Calculated properties

[r2SCAN+rVV10] non-crystalline SiCN hydrogenated to 39 at.% H (cell formula Si36N22C28H54), reaction Si-CH3 + HCl → Si-Cl + CH4 of one molecule with one Si-CH3 bond, single typical site: bond length 1.86 Å, Si under attack with 2 N and 2 C neighbors, departing C with 3 H and 1 Si neighbors and angles to the bond of 110°, 110° and 113° (remark: the glass is a bond-switching model; the highest of 2 saddles; a higher saddle may lie on the way): zero-point correction to the transition-state energy (relative to the free gas and the empty glass) = 0.04 eV
[r2SCAN+rVV10] a-SiO2 with a free-OH surface coverage of 1.4 groups/nm², etch step (*O)3Si(OH) + HF(g) + H2O(g) → (*O)2SiF(OH) + *OH + H2O(g) (HF breaking the Si-O back bond, with H2O as the proton's relay), at the silicon atom originally bound to oxygen at 1.62, 1.63, 1.65 and 1.66 Å, with the 1.66 Å bond being cleaved, 1.45 nm² slab model (remark: one patch of a glass that a learned potential made; one site of one small amorphous model; the surface is metastable, as it has a lower form): zero-point correction to the transition-state energy (relative to the separated reactants) = 0.18 eV